formula & case & functional & remark & adsorption energy with surface reaction, referenced to the gas-phase molecule (exothermic negative) [eV] \\
\hline
EtSH adsorbed on bare Si(100), with buckled dimers (p(2×2)) & coverage 0.85 per nm², reacted: split into C2H5S (on Si) and H (on Si), 1 S-H bond opened & ωB97M-V//r2SCAN+rVV10 & the same calculation in r2SCAN+rVV10 missed its lab check; other products may be lower & -2.87 \\
HNEtMe adsorbed on α-quartz SiO2(0001) with 9.7 geminal silanols per nm² & coverage 0.70 per nm², reacted: C3H10N (with H from the surface, unbound) & RPBE-D3//r2SCAN+rVV10 & the same calculation in r2SCAN+rVV10 missed its lab check; other products may be lower & -0.84 \\
XeF₂/monoclinic HfO₂(-111) adsorption system, bare surface & coverage 0.76 per nm², reacted: split into Xe (on Hf) and 2 × F (on Hf), 2 Xe-F bonds opened & ωB97M-V//r2SCAN+rVV10 & not checked against measurements; other products may be lower & -3.06 \\
HCl adsorbed on hydroxylated bixbyite In2O3(111), with 3.4 bridging OH per nm² & coverage 0.56 per nm², reacted: split into Cl (on In) and H (on O), 1 Cl-H bond opened & r2SCAN+rVV10 & not checked against measurements; other products may be lower & -2.00 \\
SiHCl₃/α-Al₂O₃(0001) (clean surface) & coverage 0.73 per nm², reacted: split into SiHCl2 (on Al and O) and Cl (on Al), 1 Si-Cl bond opened & r2SCAN+rVV10 & not checked against measurements; other products may be lower & -2.11 \\